First-principles data

formula	symmetry	theory	bulk modulus [GPa]	measured
Nb2 Se1	No. 129	r2SCAN+rVV10	83	-
ordered CaSn$_{0.5}$Ge$_{0.5}$SiO$_{5}$	No. 2	r2SCAN	137	-
La2RhSi	Amm2	r2SCAN	66	-
ordered In$_{0.75}$Al$_{0.25}$Sb	No. 215	r2SCAN+rVV10	49	-
Sr2ScO3	Immm	r2SCAN	114	-
Ag7 Cd4 Ge4 Na1 S16	No. 1	r2SCAN	56	-
Lu4 O9 Sr3	No. 148	r2SCAN+rVV10	130	-
Fe4Co5	I4/mmm	r2SCAN	201	-
Ba1 Li1 Sb1	No. 129	r2SCAN	32	-
Hf1 O6 V2	No. 136	r2SCAN+U	243	-
F6 Sc1 Tl1	No. 148	r2SCAN+rVV10	27	-
Al3 C5 Zr3	No. 194	PBEsol	206	bulk modulus = 202 GPa (ceramic)